{"compound": "Nb11Ru", "space_group": "Immm", "method": "PBEsol", "elastic Debye temperature [K]": 280.9}
{"compound": "barium azide (BaN6)", "space_group": "Fddd", "method": "B3LYP+SOC", "elastic Debye temperature [K]": 257.4}
{"compound": "YInN2", "space_group": "I41/amd", "method": "r2SCAN", "elastic Debye temperature [K]": 527.2}
{"compound": "In4Al2NP5", "space_group": "Pm", "method": "GFN1-xTB (tight binding)", "elastic Debye temperature [K]": 300.6}